a dielectric-dependent hybrid+SOC predicts that the PbTiO₃–CaSnO₃ heterointerface on TbScO₃(001) has a VBO (PbTiO₃ relative to CaSnO₃) of 1.88 eV, a calculated bandgap of PbTiO₃ of 2.45 eV and a calculated bandgap of CaSnO₃ of 5.01 eV.